Computed values

| Crystal | Space group | System | Functional | Result |
|---|---|---|---|---|
| monoclinic P$_4$S$_5$ | P2$_1$/m | +1.5% uniaxial strain along [001] | r²SCAN+D3(BJ) | maximum first-shell S–neighbour separation r$_{max}$ 2.129 Å; average transverse strain -0.445 % |
| monoclinic Ge$_4$SSe$_3$ | Pm | -0.8% biaxial strain in the (001) plane | rev-vdW-DF2 | maximum first-shell S–neighbour separation r$_{max}$ 2.498 Å; strain component in the direction normal to (001) 0.271 % |